r2SCAN run on C11b WSi2 with W substituted on Si sites at the (114)[1-10] symmetric tilt grain boundary, interface area per antisite atom A = 0.82 nm² (remark: not checked against measurements) finished: E_seg at the most stable segregation site, relative to a substitutional site in bulk WSi2 (negative if bound) = -3.24 eV